Crystal  Symmetry  Case  Theory  Remark  Result  measured
PdGeO3  C2/m  -  r2SCAN+rVV10  doubtful  harmonic average of the effective mass of holes over crystal directions 3.148 m₀  -
CaOF  C2/m  -  GGA-PBEsol  doubtful  harmonic average of the effective mass of holes over crystal directions 7.683 m₀  -
BeHgSi2As4  I-4  -  DFT-LDA  -  harmonic average of the effective mass of holes over crystal directions 0.146 m₀  -
CaB2Te4  I4/m  -  rVV10  -  harmonic average of the effective mass of holes over crystal directions 0.558 m₀  -
K2O  P42/mnm  -  GGA-PBEsol  doubtful  harmonic average of the effective mass of holes over crystal directions 3.786 m₀  -
Zr3GeO8  I-42m  at 3 GPa  WC  -  harmonic average of the effective mass of holes over crystal directions 1.868 m₀  -
C22F14  P21/c  (010) plane strained biaxially by -3%  r2SCAN+D3(BJ)  -  harmonic average of the effective mass of holes over crystal directions 2.727 m₀  -
SbGaO3  R3m  -  vdW-DF3-opt1  -  harmonic average of the effective mass of holes over crystal directions 1.464 m₀  -
PbMg2SeTe2  Cm  on the lattice of PbCd2SeTe2  WC  -  harmonic average of the effective mass of holes over crystal directions 0.728 m₀  -
Mg2SiTe4  I-42m  -  revTPSS  doubtful  harmonic average of the effective mass of holes over crystal directions 0.631 m₀  -
Bi2Si3O9  P63/m  at 8 GPa  HLE17  -  harmonic average of the effective mass of holes over crystal directions 1.519 m₀  -
La3TiO4Cl5  Pnma  -3% biaxial strain in the (100) plane  r2SCAN+D3(BJ)  -  harmonic average of the effective mass of holes over crystal directions 0.935 m₀; total energy per atom referenced to zero strain 15.52 meV per atom; mean in-plane normal stress in the tension-positive convention -4.446 GPa  -
SrSc2HfO6 (strontium scandium hafnium oxide)  P4/mmm  -  r²SCAN  -  harmonic average of the effective mass of holes over crystal directions 1.058 m₀  -
Ga5N2P2As  C2221  -  GGA-PBEsol  doubtful: it relaxed to a cell whose proportions differ from the given one's by over 8%  harmonic average of the effective mass of holes over crystal directions 0.165 m₀; energy relative to the ordered Imm2 structure -0.766 meV per atom  -
Ca3V2O8 (calcium vanadium oxide)  C2/m  uniaxial strain ∥ [010]: -2.25%  HLE16  doubtful  harmonic average of the effective mass of holes over crystal directions 3.158 m₀  -
C4H2N4S4  C2/c  at 6 GPa  DFT-LDA  -  harmonic average of the effective mass of holes over crystal directions 2.253 m₀  -
Mg2ZrHfN4 (magnesium zirconium hafnium nitride)  P2/m  -  EV93  -  harmonic average of the effective mass of holes over crystal directions 0.491 m₀  -
H4MnO2Cl2  C2/m  uniaxial strain ∥ [001]: +1.5%  mBJ  not the ground state; doubtful  harmonic average of the effective mass of holes over crystal directions 2.721 m₀  -
RbMg4Sb3 (rubidium magnesium antimonide)  P4/mmm  uniaxial strain ∥ [001]: -1%  GGA-PBEsol  -  harmonic average of the effective mass of holes over crystal directions 0.508 m₀; total energy per atom referenced to zero strain 0.297 meV per atom; applied uniaxial stress (σ > 0 for tension) -0.315 GPa  -
GdAgOSe  P4/nmm  -  PBEsol+U+SOC  -  harmonic average of the effective mass of holes over crystal directions 0.354 m₀; highest spin moment of any atom 6.812 μ_B; largest orbital moment magnitude on any atom 0.009 μ_B  -
21R-SiC  -  strained +4.5% in shear between [1-100] and [11-20]  GFN1-xTB (tight binding)  -  harmonic average of the effective mass of holes over crystal directions 1.017 m₀  unstrained SiC (phase not stated): hole mass 1 m_e (mean value)
zinc-blende SiSn  -  (111) plane strained biaxially by +1.5%  rMS-RPBEl  -  harmonic average of the effective mass of holes over crystal directions 0.090 m₀; total energy per atom referenced to zero strain 5.292 meV per atom; mean in-plane normal stress in the tension-positive convention 2.041 GPa  -
Ag6SbPSe6  R3  -  GGA-PBEsol  -  harmonic average of the effective mass of holes over crystal directions 0.618 m₀  -
N  P-1  uniaxial strain ∥ [010]: -1.5%  r2SCAN+D3(BJ)  doubtful  harmonic average of the effective mass of holes over crystal directions 5.241 m₀  -